Computed values

## vacuum-separated Hf<sub>0.5</sub>Zr<sub>0.5</sub>O<sub>2</sub> (211) slab containing 2 cation planes and constructed from the antipolar orthorhombic structure (space group Pbca), Miller indices referred to a 10.0 × 5.2 × 5.1 Å cell, alternating Hf and Zr planes, clean surface
r2SCAN on r2SCAN+rVV10 geometries results
remark: not checked against measurements; it may have no barrier to the lower form; only metastable
surface energy per unit area (mean of both faces): 1.30 J/m^2
relative energy with the bulk monoclinic (P21/c) phase set to zero: 958.4 meV per cation
magnitude of the vacuum-level offset between the two faces: 0.03 eV